Calculated properties

When monoclinic RbTaO3 is calculated with DFT-PBE, the formation energy is -2.62 eV/atom.